[SevenNet-l3i5 (machine-learned potential)] Hf2MnSe4 [C2/m]: VRH shear modulus G = 32.62 GPa, VRH Young's modulus = 83.54 GPa, VRH Poisson's ratio = 0.281, longitudinal sound velocity vl (polycrystalline) = 3.654 km/s, polycrystalline shear wave velocity = 2.018 km/s, elastic-constant Debye temperature TD = 240.5 K
[MACE-MPA-0 (machine-learned potential)] La2Co2Ga [R-3m]: VRH shear modulus G = 22.88 GPa, VRH Young's modulus = 60.13 GPa, elastic constant C11 = 95.03 GPa, elastic constant C12 = 26.64 GPa, elastic constant C13 = 38.83 GPa, elastic constant C33 = 86.10 GPa
[SevenNet-0 (machine-learned potential)] Sc3Ga [Immm, #71]: VRH shear modulus G = 16.36 GPa, VRH Young's modulus = 45.15 GPa, relative energy E_rel (reference: P63/mmc structure) = 1.73 meV/atom, VRH Poisson's ratio = 0.380, longitudinal sound velocity vl (polycrystalline) = 4.633 km/s, polycrystalline shear wave velocity = 2.042 km/s
[BEEF-vdW] RhTeBr [P3m1, #156]: VRH shear modulus G = 9.79 GPa, VRH Young's modulus = 25.08 GPa, elastic constant C11 = 75.42 GPa, elastic constant C12 = 24.82 GPa, elastic constant C13 = 6.32 GPa
[PET-OMat-S (machine-learned potential)] Pu2Pt2Pb [P4/mbm, #127]: VRH shear modulus G = 31.17 GPa, VRH Young's modulus = 84.36 GPa, elastic constant C11 = 138.4 GPa, elastic constant C12 = 76.31 GPa, elastic constant C13 = 79.34 GPa, elastic constant C33 = 117.7 GPa
[MACE-MPA-0 (machine-learned potential)] Al5CoPd3Pt [Pmm2, #25]: VRH shear modulus G = 49.92 GPa, VRH Young's modulus = 136.3 GPa, VRH Poisson's ratio = 0.365, longitudinal sound velocity vl (polycrystalline) = 5.256 km/s, polycrystalline shear wave velocity = 2.423 km/s, elastic-constant Debye temperature TD = 338.6 K
[r2SCAN] α-PbO2-type SiO2: VRH shear modulus G = 237.1 GPa, VRH Young's modulus = 573.7 GPa, VRH Poisson's ratio = 0.210, longitudinal sound velocity vl (polycrystalline) = 12.19 km/s, polycrystalline shear wave velocity = 7.386 km/s; vs experimental value: SiO2 (amorphous): Poisson's ratio = 0.17, longitudinal speed of sound = 5968 m/s (293 K, fused silica), transverse speed of sound = 3764 m/s (293 K); SiO2 (amorphous, fused quartz): Young's modulus = 73.1 GPa; SiO2 (amorphous, fused silica): shear modulus = 31.4 GPa
[MACE-MPA-0 (machine-learned potential)] Ti2PdAuGa4 [Amm2, #38] (remark: doubtful: it relaxed to a cell whose proportions differ from the given one's by over 8%): VRH shear modulus G = 34.97 GPa, VRH Young's modulus = 95.79 GPa, VRH Poisson's ratio = 0.369, longitudinal sound velocity vl (polycrystalline) = 4.429 km/s, polycrystalline shear wave velocity = 2.015 km/s, elastic-constant Debye temperature TD = 266.5 K
[MACE-MPA-0 (machine-learned potential)] Sr2NiPd [P6_3/mmc, #194]: VRH shear modulus G = 12.88 GPa, VRH Young's modulus = 33.53 GPa, elastic constant C11 = 60.65 GPa, elastic constant C12 = 27.71 GPa, elastic constant C13 = 11.93 GPa, elastic constant C33 = 39.92 GPa
[SevenNet-0 (machine-learned potential)] InYSe2 [Cmme, #67]: VRH shear modulus G = 11.88 GPa, VRH Young's modulus = 31.53 GPa, highest Γ-point phonon frequency of the simulation cell = 187.6 cm⁻¹, VRH Poisson's ratio = 0.327, longitudinal sound velocity vl (polycrystalline) = 2.853 km/s, polycrystalline shear wave velocity = 1.446 km/s
[PET-MAD-S 1.6 (machine-learned potential)] CsMg2Hg2As3 [Pmmm, #47]: VRH shear modulus G = 17.52 GPa, VRH Young's modulus = 44.02 GPa, VRH Poisson's ratio = 0.256, longitudinal sound velocity vl (polycrystalline) = 2.955 km/s, polycrystalline shear wave velocity = 1.691 km/s, elastic-constant Debye temperature TD = 185.6 K
[PET-OMat-S (machine-learned potential)] Hg6S5Te [R3, #146]: VRH shear modulus G = 13.60 GPa, VRH Young's modulus = 37.02 GPa, elastic constant C11 = 63.69 GPa, elastic constant C12 = 39.21 GPa, elastic constant C13 = 30.35 GPa, elastic constant C33 = 72.66 GPa
[PET-OMat-S (machine-learned potential)] YTlSeTe [P-6m2, #187]: VRH shear modulus G = 19.08 GPa, VRH Young's modulus = 48.20 GPa, elastic constant C11 = 59.05 GPa, elastic constant C12 = 21.19 GPa, elastic constant C13 = 20.28 GPa, elastic constant C33 = 63.59 GPa
[MACE-MPA-0 (machine-learned potential)] Ti2MnPt2CuSn2 [P-4m2, #115]: VRH shear modulus G = 39.30 GPa, VRH Young's modulus = 107.2 GPa, elastic constant C11 = 190.6 GPa, elastic constant C12 = 88.12 GPa, elastic constant C13 = 114.7 GPa, elastic constant C33 = 160.7 GPa
[PET-OMat-S (machine-learned potential)] Cr3FeCo4 [I4/mmm]: VRH shear modulus G = 126.1 GPa, VRH Young's modulus = 295.8 GPa, VRH Poisson's ratio = 0.173, longitudinal sound velocity vl (polycrystalline) = 6.115 km/s, polycrystalline shear wave velocity = 3.847 km/s, elastic-constant Debye temperature TD = 568.6 K
[SevenNet-l3i5 (machine-learned potential)] IrPt2Cu3 [Pmmm, #47], in the unit cell of CoPt2Cu3: VRH shear modulus G = 70.72 GPa, VRH Young's modulus = 196.4 GPa, VRH Poisson's ratio = 0.389, longitudinal sound velocity vl (polycrystalline) = 4.865 km/s, polycrystalline shear wave velocity = 2.074 km/s, elastic-constant Debye temperature TD = 296.7 K